Calculations on SbCl3 adsorbed on the clean Cu(111) surface (coverage 1.14 per nm², reacted: split into Sb (on Cu) and 3 × Cl (on Cu), 3 Sb-Cl bonds opened) with r2SCAN+rVV10 (remark: this method missed its lab check; other products may be lower) yield a reactive adsorption energy from the gas (negative if exothermic) of -4.02 eV. With ωB97M-V//r2SCAN+rVV10, we obtain for Si2H6 on free-standing monolayer MoS2 with 1/16 of the top-layer S atoms removed (coverage 0.72 per nm², reacted: split into SiH2 (on Mo) and SiH4 (unbound), 1 Si-H and 1 Si-Si bonds opened and 1 Si-H bond formed) (remark: not checked against measurements; other products may be lower) a reactive adsorption energy from the gas (negative if exothermic) of -1.97 eV. Calculations on MeSO3H adsorbed on bare Mo(110) (coverage 0.89 per nm², reacted: split into CH3SO (on Mo), O (on Mo) and OH (on Mo), 2 S-O bonds opened) with r2SCAN+rVV10 (remark: this method missed its lab check; other products may be lower) yield a reactive adsorption energy from the gas (negative if exothermic) of -6.60 eV. Calculations on MeSO3H adsorbed on hydroxylated anatase TiO2(001), with 4.7 terminal OH per nm² (coverage 0.78 per nm², reacted: split into CH3SO3 (on Ti) and H (on O), 1 O-H bond opened) with ωB97M-V//r2SCAN+rVV10 (remark: not checked against measurements; the real surface's reconstruction is left out; other products may be lower) yield a reactive adsorption energy from the gas (negative if exothermic) of -1.70 eV. With r2SCAN+rVV10, we obtain for NH adsorbed on β-Si3N4(0001) with 6.0 NH2 and 6.0 NH per nm² (coverage 0.67 per nm², reacted: N2H3 (with NH2 from the surface, on Si)) (remark: not checked against measurements; other products may be lower) a reactive adsorption energy from the gas (negative if exothermic) of -2.50 eV. With HSE06-D3//r2SCAN+rVV10, we obtain for SnCl4 adsorbed on the clean α-Al2O3(0001) surface (coverage 0.73 per nm², reacted: split into SnCl3 (on Al and O) and Cl (on Al), 1 Sn-Cl bond opened) (remark: not checked against measurements; other products may be lower) a reactive adsorption energy from the gas (negative if exothermic) of -4.24 eV. With RPBE-D3//r2SCAN+rVV10, we obtain for SiH3(NMe2) adsorbed on bare Si(100), with buckled dimers (p(2×2)) (coverage 0.85 per nm², reacted: split into SiH3 (on Si) and C2H6N (on Si), 1 Si-N bond opened) (remark: the same calculation in r2SCAN+rVV10 missed its lab check; other products may be lower) a reactive adsorption energy from the gas (negative if exothermic) of -2.15 eV. With RPBE-D3//r2SCAN+rVV10, we obtain for ClF3 adsorbed on fluorinated monoclinic HfO2(001), with 7.6 bridging F per nm² (coverage 0.95 per nm², reacted: split into F2Cl (on O) and F (on Hf), 1 Cl-F bond opened) (remark: not checked against measurements; one of several forms of this termination; the surface is metastable, as it has a lower form; other products may be lower) a reactive adsorption energy from the gas (negative if exothermic) of -1.27 eV. With r2SCAN+rVV10, we obtain for TaF5 adsorbed on the clean W(110) surface (coverage 0.88 per nm², reacted: split into TaF4 (on W) and F (on W), 1 Ta-F bond opened) (remark: this method missed its lab check; counts from the monomer, though the vapour can be largely dimers; other products may be lower) a reactive adsorption energy from the gas (negative if exothermic) of -2.82 eV. With RPBE-D3//r2SCAN+rVV10, we obtain for O3 on GaN(0001), top Ga atoms three-quarters NH2-terminated and one-quarter NH3-terminated (coverage 0.95 per nm², reacted: split into O (on N) and O2 (unbound), 1 O-O bond opened) (remark: not checked against measurements; the slab has an unscreened polarization field; other products may be lower) a reactive adsorption energy from the gas (negative if exothermic) of -1.62 eV. With ωB97M-V//r2SCAN+rVV10, we obtain for AlMe3 adsorbed on α-quartz SiO2(0001) with 9.7 F per nm² (coverage 0.70 per nm², reacted: split into AlC2H6F (with F from the surface, on F) and CH3 (on Si), 1 Al-C bond opened) (remark: not checked against measurements; counts from the monomer, though the vapour can be largely dimers; other products may be lower) a reactive adsorption energy from the gas (negative if exothermic) of -1.38 eV. Calculations on AlCl3 adsorbate on a bare m-ZrO2(-111) slab (coverage 0.75 per nm², reacted: split into AlCl2 (on O and Zr) and Cl (on Zr), 1 Al-Cl bond opened) with HSE06-D3//r2SCAN+rVV10 (remark: not checked against measurements; counts from the monomer, though the vapour can be largely dimers; other products may be lower) yield a reactive adsorption energy from the gas (negative if exothermic) of -3.79 eV. With vdW-DF2, we obtain for Cl2 adsorbed on the clean Rh(111) surface (coverage 1.01 per nm², reacted: split into 2 × Cl (on Rh), 1 Cl-Cl bond opened) (remark: the same calculation in r2SCAN+rVV10 missed its lab check) a reactive adsorption energy from the gas (negative if exothermic) of -3.67 eV. Calculations on AlMe3 adsorbed on hydroxylated rutile SnO2(110), with 4.7 terminal OH and 4.7 bridging OH per nm² (coverage 0.78 per nm², reacted: split into AlCH3 (on O) and C2H6 (unbound), 2 Al-C bonds opened and 1 C-C bond formed) with RPBE-D3//r2SCAN+rVV10 (remark: not checked against measurements; electrons probably enter the slab's conduction band, so it's sensitive to the cell and method; depends on the slab's thickness; counts from the monomer, though the vapour can be largely dimers; other products may be lower) yield a reactive adsorption energy from the gas (negative if exothermic) of -2.40 eV. With ωB97M-V//r2SCAN+rVV10, we obtain for Cl2 adsorbed on Si0.5Ge0.5(100)-(2×1), with one Cl on each dimer atom (coverage 0.82 per nm², reacted: split into 2 × Cl (on Si), 1 Cl-Cl bond opened) (remark: not checked against measurements; one random arrangement of the alloy; other products may be lower) a reactive adsorption energy from the gas (negative if exothermic) of -1.97 eV. With rev-vdW-DF2, we obtain for H2S adsorbed on the clean Ru(0001) surface (coverage 0.99 per nm², reacted: split into S (on Ru) and 2 × H (on Ru), 2 S-H bonds opened) (remark: the same calculation in r2SCAN+rVV10 missed its lab check; other products may be lower) a reactive adsorption energy from the gas (negative if exothermic) of -3.81 eV. With r2SCAN+rVV10, we obtain for InCl3/c-TaN(100), clean surface, distorted (coverage 0.65 per nm², reacted: split into InCl2 (on Ta) and Cl (on Ta), 1 In-Cl bond opened) (remark: this method missed its lab check; the thin slab distorts; counts from the monomer, though the vapour can be largely dimers; the surface is metastable, as it has a lower form; other products may be lower) a reactive adsorption energy from the gas (negative if exothermic) of -5.39 eV. With rev-vdW-DF2, we obtain for H2Se adsorbed on the clean Ir(111) surface (coverage 0.98 per nm², reacted: split into Se (on Ir) and 2 × H (on Ir), 2 Se-H bonds opened) (remark: the same calculation in r2SCAN+rVV10 missed its lab check; other products may be lower) a reactive adsorption energy from the gas (negative if exothermic) of -3.32 eV. With r2SCAN+rVV10, we obtain for acetic acid adsorbed on hydroxylated hexagonal La2O3(0001), with 10.0 OH per nm² (coverage 0.83 per nm², reacted: split into C2H3O2 (on La) and H (on O), 1 O-H bond opened) (remark: not checked against measurements; one of several forms of this termination; the surface is metastable, as it has a lower form; other products may be lower) a reactive adsorption energy from the gas (negative if exothermic) of -1.98 eV. With r2SCAN+rVV10, we obtain for ClF3 on 4H-SiC(0001) terminated by one H atom per surface Si atom (coverage 1.02 per nm², reacted: split into FCl (unbound) and 2 × F (on Si), 2 Cl-F bonds opened) (remark: not checked against measurements; other products may be lower) a reactive adsorption energy from the gas (negative if exothermic) of -6.92 eV. With r2SCAN+rVV10, we obtain for SiH2Cl2 adsorbed on bare TiN(111), ending in Ti (coverage 1.08 per nm², reacted: split into SiH2 (on Ti) and 2 × Cl (on Ti), 2 Si-Cl bonds opened) (remark: this method missed its lab check; the slab's magnetism is unchecked; the slab's magnetism is probably much exaggerated; other products may be lower) a reactive adsorption energy from the gas (negative if exothermic) of -6.63 eV. Calculations on SiCl4 adsorbed on Ge(100)-(2×1), with one OH and one H on each dimer, and every OH on the same side of the row (coverage 0.78 per nm², reacted: split into SiOHCl3 (with OH from the surface, unbound) and Cl (on Ge), 1 Si-Cl bond opened) with rev-vdW-DF2//r2SCAN+rVV10 (remark: not checked against measurements; other products may be lower) yield a reactive adsorption energy from the gas (negative if exothermic) of -1.44 eV. With vdW-DF2, we obtain for B2H6 adsorbed on bare Ni(111) (coverage 1.20 per nm², reacted: split into B2H5 (on Ni) and H (on Ni), 2 B-H bonds opened) (remark: the same calculation in r2SCAN+rVV10 missed its lab check; other products may be lower) a reactive adsorption energy from the gas (negative if exothermic) of -0.74 eV. Calculations on adsorbed BCl3 on a fluorinated wz-ZnO (10-10) surface carrying 11.9 F atoms per nm² (coverage 0.75 per nm², reacted: split into BCl2 (on O) and Cl (on Zn), 1 B-Cl bond opened) with HSE06-D3//r2SCAN+rVV10 (remark: not checked against measurements; the surface is metastable, as it has a lower form; other products may be lower) yield a reactive adsorption energy from the gas (negative if exothermic) of -1.82 eV.